formula & theory & nearest-neighbour distance to W at the saddle point for the most facile hop [Å] & perpendicular height at the transition state for the most favourable hop, referenced to the clean surface's highest atom [Å] & QTAIM (Bader) charge at the saddle point of the lowest-barrier hop [e] & absolute Hirshfeld spin moment of the adatom at the saddle point of the easiest hop [Bohr magnetons] \\
\hline
F/W(110) (single adatom) & r²SCAN+rVV10 & 2.10 & 1.58 & -0.74 & 0.00 \\